W(001)/orthorhombic Hf0.5Zr0.5O2/W(001) stack with 6.0 extra O atoms per nm², O atom (bonded to 1 Hf at 2.09 Å and 2 W at 2.09 to 2.14 Å; 1.4 Å outside the electrode's outer plane that the polarization points away from) in a stack; LAK ΔSCF on r2SCAN geometries (remark: atoms' shifts narrowly missed their lab check; one small model of the interface; the stack has a lower, rebuilt form; the oxide's binding energies are probably too high); O 1s XPS peak position in binding energy (EF = 0, calibrated to one measured peak) 530.22 eV